[revPBE] Al2CaPbSi(11-20) surface (space group P3m1), film thickness 4.3 Å: electron affinity χ = 3.13 eV
[vdW-DF-C09] Hf2ZrTiS8 (space group P2/m), sheet, 3 layers: electron affinity χ = 5.58 eV
[DFT-PBEsol] BrKO4(001) surface (space group I41/a), film thickness 9.8 Å: electron affinity χ = 4.42 eV
[DFT-PBE] Al4GaSb5(11-20) surface (space group R3m), film thickness 8.8 Å: electron affinity χ = 4.04 eV